First-principles data

amorphous Ca2Y2O5 on GaN / r²SCAN with hybrid band edges (remark: a learned potential made the glass) / VBO (GaN − Ca2Y2O5): 0.652 eV